GaSeTeTl (P$\bar{6}$m2, hexagonal), +1.5% biaxial strain in the (0001) plane by PBE+D3(BJ) -> unit cell dimension a 4.187 angstrom, c 16.20 angstrom, mass density 6.491 g/cc, average distance from each atom to its closest neighbor 2.662 angstrom, shortest center-to-vertex distance in the Tl coordination polyhedron 2.741 angstrom, largest Tl–ligand distance in the first coordination shell 2.864 angstrom
Ge$_3$SSe$_2$ (P$\bar{3}$m1, trigonal) by MACE-MPA-0 (machine-learned potential) -> formation energy -0.21 eV/atom
rutile O$_2$Ti (P4$_2$/mnm, tetragonal), +2.4% uniaxial strain along [001] by GW (G₀W₀@PBE) -> calculated lowest direct band-gap energy E$_{dir}$ 2.955 eV [expt.: unstrained O2Ti (rutile, P42/mnm): smallest direct gap 3.2 eV]
CoPt$_2$RuSi$_4$ (Pm, monoclinic) by SCAN -> density of states N(E) averaged over approximately E$_F$ ± 0.2 eV 0.172 states/eV per atom, spin polarization near the Fermi level 21.65 %, max. atomic spin moment m$_s$ 0.273 μB
Br$_2$CuO$_2$Sr$_2$ (I4/mmm, tetragonal), +1.5% uniaxial strain along [001] by r²SCAN+D3(BJ) -> density of states N(E) averaged over approximately E$_F$ ± 0.2 eV 0.119 states/eV per atom, E$_{strain}$ 0.214 meV atom⁻¹, uniaxial stress (+ tensile, − compressive) 0.328 GPa
GeN$_8$Si$_5$ (I$\bar{4}$, tetragonal) by HSE06@PBE -> calculated lowest direct band-gap energy E$_{dir}$ 5.216 eV
HfO$_6$Pb$_2$Zr (P4mm, tetragonal) by MACE-MPA-0 (machine-learned potential) -> mean atomic volume 14.9 Å³ per atom
Al$_5$GeSn$_2$ (P3m1, trigonal) by r2SCAN -> mean atomic volume 22.6 Å³ per atom
CoCu (P2/m, monoclinic) by LDA -> density of states N(E) averaged over approximately E$_F$ ± 0.2 eV 1.010 states/eV per atom, spin polarization near the Fermi level -63.97 %, max. atomic spin moment m$_s$ 1.576 μB
MoS$_2$Se$_2$W (Cm, monoclinic), +2.4% shear strain between [010] and [001] by PBE+D3(BJ) -> lowest zone-centre optic mode frequency (negative when imaginary) 117.1 cm-1, relative permittivity ε$_r$ (electronic contribution, averaged over directions) 13.34, mean long-wavelength refractive index 3.652
CdO$_3$Zn$_2$ (Cm, monoclinic), +3.6% biaxial strain in the (001) plane, other dimensions held by PET-OMat-S (machine-learned potential) -> E$_{strain}$ 25.35 meV atom⁻¹, mean in-plane normal stress in the tension-positive convention 7.565 GPa
Ba$_2$O$_6$TiZr (Amm2, orthorhombic) by PBE -> mean atomic volume 14.5 Å³ per atom